DFT results

With GGA-PBE, we obtain for Ag₂Cu₂NiPdSn₂ in Pm, no. 6 (1 + 1 superlattice) a density of electronic states g(E) within roughly 0.4 eV on either side of the Fermi level of 0.390 states/eV per atom. With DFT-LDA, we obtain for InGaB₂P₂Sb₂ in P3m1, no. 156 (2 + 2 superlattice) a mass per unit volume of 5.365 g/cc, an average nearest-neighbor distance of 2.161 Å, a lattice parameter along the a axis of 3.782 Å, a unit-cell parameter c of 25.57 Å, an average distance from Ga to its 4 nearest neighbors of 2.409 Å and an average distance from In to its 4 nearest neighbors of 2.526 Å. With PET-MAD-S 1.6 (machine-learned potential), we obtain for TaNbCN in P321, no. 150 (1 + 1 superlattice) a V/N of 12 Å³ per atom. Calculations on CdMg₃Se₂S₂ in Pm, no. 6 (2 + 2 superlattice) with GGA-PBEsol yield an electron effective mass of 0.19 m₀. With Stillinger-Weber (force field), we obtain for Zn₄TeSeS₂ in P4̄m2, no. 115 (1 + 1 superlattice) a V/N of 23 Å³ per atom. Calculations on Ni₂Cu₂AlIn in P3m1, no. 156 (2 + 2 superlattice) with GGA-PBEsol yield a V/N of 13 Å³ per atom. Calculations on InAl₂As₂P in P3m1, no. 156 with r²SCAN yield a lattice parameter along the a axis of 4.069 Å, a unit-cell parameter c of 9.959 Å, a mass per unit volume of 4.065 g/cc, an average nearest-neighbor distance of 2.439 Å and an average distance from P to its 4 nearest neighbors of 2.481 Å. With GGA-PBEsol, we obtain for SnPbGeSi in Pmm2 (3 + 3 superlattice) a mass per unit volume of 6.108 g/cc, an average nearest-neighbor distance of 2.648 Å, a lattice parameter along the a axis of 4.339 Å, a b of 4.345 Å, a unit-cell parameter c of 18.46 Å and an average distance from Sn to its 4 nearest neighbors of 2.635 Å.